{"compound": "CoSCl", "space_group": "Pmmn", "method": "r2SCAN+rVV10", "m*_DOS,h [m0]": 2.1, "valence band effective density of states Nv at 300 K [cm^-3]": 7.5e+19, "energy spacing of the two uppermost valence bands [eV]": 0.17}